First-principles data

W2MoRu (Fm-3m) was studied in r²SCAN, where its calculated electronic band gap equals 0.0 eV.

monoclinic sodium calcium hafnium telluride (Na₂CaHfTe₄) (#10) was studied in revM11, where its calculated electronic band gap equals 5.3 eV.

cubic Sc-Ag-Zn compound ScAg₂Zn (#225) was studied in HSE06, where its calculated electronic band gap equals 0.0 eV.

Ag2P (Fm-3m) was studied in r²SCAN, where its calculated electronic band gap equals 0.0 eV.

monoclinic Cl (#14) was studied in HSE12s, where its calculated electronic band gap equals 3.9 eV.

tetragonal strontium ruthenium silver nitride (Sr₂RuAgN) (#123) was studied in mBEEF, where its calculated electronic band gap equals 0.0 eV.

Within HSE12s, L12 HfIr₃ is found to have a calculated electronic band gap of 0.0 eV.

Within MN12-SX, orthorhombic Ga₂Al₂N₃P (#25) is found to have a calculated electronic band gap of 0.8 eV.